First-principles data

* In2CO (P3m1, #156): DFT (PBE) formation energy per atom -0.07 eV atom⁻¹